[ωB97M-V//ωB97X-D3(BJ)] the reactant complex of the gas-phase ligand exchange Cu(iPr-amd) + BCl3 → CuCl + BCl2N(C(CH3)(NCH(CH3)2))(CH(CH3)2), singlet; iPr-amd: N,N'-diisopropylacetamidinate (remark: not checked against measurements): enthalpy minus the summed enthalpies of the isolated reactants, all at 298 K = -90.7 kJ mol⁻¹
[PW6B95-D3(BJ)//ωB97X-D3(BJ)] intermediate complex in the ligand exchange Hf(CH3O)4 + SiH2Cl2 → Hf(CH3O)3Cl + SiH2ClOCH3 in the gas phase, singlet state, old and new bonds both present (remark: not checked against measurements): enthalpy minus the summed enthalpies of the isolated reactants, all at 298 K = -34.8 kJ mol⁻¹
[PW6B95-D3(BJ)//ωB97X-D3(BJ)] pre-reactive complex for the silylation reaction RhCl3 + SiH2Cl2 → Rh(SiHCl2)Cl2 + HCl in the gas phase, spin-zero state (remark: not checked against measurements; a ground state's spin is unsure): enthalpy minus the summed enthalpies of the isolated reactants, all at 298 K = -68.1 kJ mol⁻¹
[PBE0-D3(BJ)//ωB97X-D3(BJ)] product complex of the gas-phase protolysis Ru(Me-amd)2(CO)2 + CH3OH → Ru(Me-amd)(CH3O)(CO)2 + HMe-amd, singlet; HMe-amd: N,N'-dimethylacetamidine, Me-amd: N,N'-dimethylacetamidinate (remark: not checked against measurements): enthalpy minus the summed enthalpies of the isolated reactants, all at 298 K = -48.5 kJ mol⁻¹